First-principles data

compound	symmetry	case	theory	remark	result
Pt2Au	P-3m1	-	r2SCAN	-	volume 16.0 Å³ per atom
Li2CdSiSe3Te	Cm	-	PBEsol	without LO-TO splitting	top optical phonon 426 cm⁻¹
CuSn2Sb	R3m	-	r2SCAN	-	resistivity times mean free path, ρλ (along c) 6.335 10⁻¹⁶ Ω m²
TaSiC2	R3m	-	SevenNet-0 (machine-learned potential)	-	volume 12.2 Å³ per atom
AgSc2BiSe2	I-4m2	-	r2SCAN	-	volume 30.5 Å³ per atom
Al2InGa2As5	Cm	+1.2% biaxial strain in the (010) plane	PBEsol	-	volume 24.1 Å³ per atom
TlBiS2	R3m	fixed TlBiSe2 cell	HSE06	-	lowest optical phonon at the zone centre (negative if imaginary) 20.10 cm⁻¹
Pt3Au2Cu	P-3m1	-1% uniaxial strain along [1-100]	EAM (force field)	-	energy relative to the unstrained cell 0.650 meV/atom; uniaxial stress, positive in tension -1.390 GPa